{"formula": "monoclinic SrPt2P3", "sg": "P21/c", "xc": "r²SCAN", "⟨q_Bader⟩(Sr) [e]": 1.53, "⟨q_Bader⟩(Pt) [e]": -0.48, "⟨q_Bader⟩(P) [e]": -0.19}
{"formula": "Hf6Sn2Ge", "sg": "P-62m", "xc": "r²SCAN", "remark": "metallic, and in good metals electrons carry most of the heat", "ratio of bulk modulus to shear modulus": 1.81, "longitudinal wave speed cL [km s⁻¹]": 4.31, "transverse speed of sound [km s⁻¹]": 2.43, "average sound speed v_avg [km s⁻¹]": 2.70, "Debye temp. [K]": 291, "minimum phonon thermal conductivity [W m⁻¹ K⁻¹]": 0.67}
{"formula": "Cs2LaCeS4", "sg": "P-3m1", "xc": "r2SCAN+rVV10", "valence band edge splitting ΔEv between spin channels [eV]": 2.08, "opposite-spin CBM relative to the overall CBM [eV]": 0.06}
{"formula": "orthorhombic SrCaBiSbO6", "sg": "P222", "xc": "r2SCAN shifted to the HSE06 gap with spin–orbit coupling", "RI at 589 nm (along a)": 2.22, "refractive index for 589 nm light polarised parallel to the b-axis": 2.21, "index of refraction along c at a wavelength of 589 nm": 2.21}